First-principles data

When the reaction MoH2Cp2* + H* → MoH2(Cp)* + CpH* on Mo/Si-terminated tetragonal MoSi2(110) is calculated with harmonic transition-state theory on RPBE//rev-vdW-DF2 (remark: only an estimate, as no saddle converged), the log10 of the forward rate constant in s⁻¹ (200 °C, per site at unit coverages) is 3.4, the log10 of the forward rate constant in s⁻¹ (300 °C, per site at unit coverages) is 5.0, the log10 of the forward rate constant in s⁻¹ (400 °C, per site at unit coverages) is 6.1 and the log10 of the backward rate constant in s⁻¹ (300 °C, per site at unit coverages) is 2.4.

When the reaction Sc(Me-amd)3* → Sc(CH3NC(CH3)NCH2)(Me-amd)2* + H* on Al/Sc-terminated Al3Sc(111) precovered with 10.3 Sc per nm² (2.03 nm² cell, Me-amd: N,N'-dimethylacetamidinate) is calculated with harmonic transition-state theory on RPBE//rev-vdW-DF2 (remark: the surface itself rearranges; the barrier may be too high, as the path starts above the reactants' lowest state; may be too fast, as any rise to the separated fragments isn't counted), the log10 of the forward rate constant in s⁻¹ (200 °C) is 7.6, the log10 of the forward rate constant in s⁻¹ (300 °C) is 8.5 and the log10 of the forward rate constant in s⁻¹ (400 °C) is 9.1.

We ran harmonic transition-state theory on rev-vdW-DF2 on the reaction Co(acac)2* + H* → Co(acac)* + Hacac* on Co/Si-terminated CoSi2(110) (Hacac: acetylacetone (enol), acac: acetylacetonate) (remark: this method missed its lab check on barriers; a lower path, on which other bonds change too, may exist; only an estimate, as no saddle converged) and found that its log10 of the forward rate constant in s⁻¹ (200 °C, per site at unit coverages) is -9.1, its log10 of the forward rate constant in s⁻¹ (300 °C, per site at unit coverages) is -5.1, its log10 of the forward rate constant in s⁻¹ (400 °C, per site at unit coverages) is -2.4 and its log10 of the backward rate constant in s⁻¹ (300 °C, per site at unit coverages) is -14.1.

When the CH₃CH₂OH* → CH₃CHOH* + H* step on an Ir(111) slab with 2.5 Me-amd per nm² already adsorbed (1.61 nm² cell, Me-amd: N,N'-dimethylacetamidinate) is calculated with harmonic transition-state theory on rev-vdW-DF2 (remark: this method missed its lab check on clean surfaces' barriers), the log10 of the forward rate constant in s⁻¹ (200 °C) is 5.0, the log10 of the forward rate constant in s⁻¹ (300 °C) is 6.3, the log10 of the forward rate constant in s⁻¹ (400 °C) is 7.3 and the log10 of the backward rate constant in s⁻¹ (300 °C, per site at unit coverages) is 6.2.

When the reaction Ru(cymene)(chd)* → Ru(chd)* + cymene* on Ru(10-15) precovered with 0.6 cymene per nm² (1.69 nm² cell, chd: 1,3-cyclohexadiene, cymene: p-cymene) is calculated with harmonic transition-state theory on rev-vdW-DF2 (remark: this method missed its lab check on clean surfaces' barriers; an adsorbate's ring lies on the surface, and has nearly left its metal; it may split as it lands; the barrier may be far too high, as the path may not begin at the reactant's lowest pose; the search may have missed a lower arrangement of the layer; may be too fast, as any rise to the separated fragments isn't counted), the log10 of the forward rate constant in s⁻¹ (200 °C) is 4.4, the log10 of the forward rate constant in s⁻¹ (300 °C) is 5.8 and the log10 of the forward rate constant in s⁻¹ (400 °C) is 6.8.

We ran harmonic transition-state theory on rev-vdW-DF2 on the dissociation of cyclo[CH(SiCl)CHCHCHCH]* into cyclo[CH(Si)CHCHCHCH]* and Cl* on Sc/Si-terminated ScSi(010) (c < a < b setting) (remark: this method missed its lab check on barriers) and found that its log10 of the forward rate constant in s⁻¹ (200 °C) is 12.2, its log10 of the forward rate constant in s⁻¹ (300 °C) is 12.2, its log10 of the forward rate constant in s⁻¹ (400 °C) is 12.2 and its log10 of the backward rate constant in s⁻¹ (300 °C, per site at unit coverages) is -3.6.

We ran harmonic transition-state theory on rev-vdW-DF2 on the reaction SiH3N(CH3)2* → SiH2N(CH3)2* + H* on Si-terminated PtSi(011) (axes b < a < c) precovered with 3.8 CH3 per nm² (supercell area of 1.58 nm²) (remark: this method missed its lab check on clean surfaces' barriers; may be too fast, as any rise to the separated fragments isn't counted) and found that its log10 of the forward rate constant in s⁻¹ (200 °C) is 8.3, its log10 of the forward rate constant in s⁻¹ (300 °C) is 9.0 and its log10 of the forward rate constant in s⁻¹ (400 °C) is 9.5.

When the Langmuir–Hinshelwood step MoO₂F₂* + Al* → MoO₂F* + AlF* on the (110) surface of Mo precovered with 14.3 Al per nm² (supercell area of 1.12 nm²) is calculated with harmonic transition-state theory on rev-vdW-DF2 (remark: this method missed its lab check on clean surfaces' barriers; an adsorbed state may be short-lived; it may split as it lands; the path may rise further; only an estimate, as no saddle converged; may be too fast, as any rise to the separated fragments isn't counted; further bonds break past the saddle), the log10 of the forward rate constant in s⁻¹ (200 °C, per site at unit coverages) is 5.7, the log10 of the forward rate constant in s⁻¹ (300 °C, per site at unit coverages) is 7.1 and the log10 of the forward rate constant in s⁻¹ (400 °C, per site at unit coverages) is 8.1.

We ran harmonic transition-state theory on optB88-vdW//rev-vdW-DF2 on Al(CH₃)₂ClF* → Al(CH₃)₂F* + Cl* on Al/Ru-terminated RuAl(110) (remark: the same calculation in rev-vdW-DF2 missed its lab check on barriers; an adsorbate has partly split) and found that its log10 of the forward rate constant in s⁻¹ (200 °C) is 12.1, its log10 of the forward rate constant in s⁻¹ (300 °C) is 12.2 and its log10 of the forward rate constant in s⁻¹ (400 °C) is 12.3.

When CH₃CHCH₃_ads → CH₃CCH₃_ads + H_ads on aluminum-terminated NiAl(100) is calculated with harmonic transition-state theory on rev-vdW-DF2 (remark: this method missed its lab check on barriers), the log10 of the forward rate constant in s⁻¹ (200 °C) is 2.1, the log10 of the forward rate constant in s⁻¹ (300 °C) is 4.0, the log10 of the forward rate constant in s⁻¹ (400 °C) is 5.4 and the log10 of the backward rate constant in s⁻¹ (300 °C, per site at unit coverages) is 3.4.

We ran harmonic transition-state theory on optB88-vdW//rev-vdW-DF2 on the reaction Rh(hfac)(CO)2* → Rh(CO)2* + hfac* on Rh(111) precovered with 5.7 CO per nm² (1.57 nm² cell, hfac: hexafluoroacetylacetonate) (remark: the same calculation in rev-vdW-DF2 missed its lab check on clean surfaces' barriers; the barrier may be too high, as the path starts above the reactants' lowest state; may be too fast, as any rise to the separated fragments isn't counted) and found that its log10 of the forward rate constant in s⁻¹ (200 °C) is 2.0, its log10 of the forward rate constant in s⁻¹ (300 °C) is 3.8, its log10 of the forward rate constant in s⁻¹ (400 °C) is 5.0 and its log10 of the reaction probability per collision from the gas (300 °C, if the layer doesn't block it) is 0.0.

We ran harmonic transition-state theory on r²SCAN+rVV10//rev-vdW-DF2 on the reaction Si3H8* → SiH3SiH2SiH2* + H* on Si-terminated NbSi2(10-12) precovered with 5.2 I per nm² (1.53 nm² cell) (remark: the same calculation in rev-vdW-DF2 missed its lab check on clean surfaces' barriers; an adsorbed state may be short-lived; the surface itself rearranges; the layer rearranges into a higher form than its reference, and a lower one may exist; no saddle, as the path falls straight to the products) and found that its log10 of the forward rate constant in s⁻¹ (200 °C) is 11.1, its log10 of the forward rate constant in s⁻¹ (300 °C) is 11.1 and its log10 of the forward rate constant in s⁻¹ (400 °C) is 11.1.